Within r2SCAN meta-GGA, a (100)-oriented TiGeO4 surface in No. 119 (3.7 Å film) is found to have an electron affinity (EA) of 4.4 eV.
The (010) surface of AgCoF4 in Cmmm (14.5 Å film) was studied in HSE06 hybrid DFT (remark: not the ground state), where its electron affinity (EA) equals 5.9 eV.